Li2AgAsS4 in I-42m; HISS+SOC; calculated lowest direct bandgap 3.472 eV
Zn3BeS4 in P-43m; WC; calculated lowest direct bandgap 2.649 eV